Simulation summary

Task: estimate the PBEsol result for Ge2 Na1 O6 Y1 [#123] (at p = 8 GPa).
Answer: conduction-band effective mass 0.24 m0

Experiment gives BaTiO3 (Pm-3m) a band gap of 3.41 eV (thermal gap from high-temperature equilibrium conductivity (above 600 C), conductivity minimum vs PO2).
Q: What does LDA give for cubic BaTiO$_3$?
A: The calculated bandgap is 1.75 eV.

Task: estimate the r2SCAN result for W3MoO8 [P-6m2].
Answer: directional harmonic mean hole mass ⟨1/m$_h$*⟩⁻¹ 0.500 m0

Q: What does PBEsol give for C1 N1 Nb1 Ta1 [#25] (ε$_{biax}$ = +1.2% in the (010) plane)?
A: The distance from nitrogen to the furthest atom in its first coordination sphere is 2.292 Å and the strain along the (010) plane normal is -0.654 %.